Computed values

[DD-r2SCANH] SrCaZr2O6 [Pmn21]: calculated electronic band gap = 6.34 eV